DFT results

Task: estimate the GGA-PBEsol result for the (11-20) surface of R8 Ge in R-3 (7.4 Å film, hydrogen-capped).
Answer: ionization potential 4.6 eV

Task: estimate the LDA result for Zn₄MgO₅ (100) in #12 (4.3 Å film).
Answer: ionization potential 5.2 eV